Calculated properties

GGA-PBEsol predicts that Bi2GaSbTe6 (Cm) (remark: doubtful: the cell and its end members may not have kept one structure) has an energy of mixing from BiSbTe3 and BiGaTe3 in the C2/m structure of 7.929 meV/atom.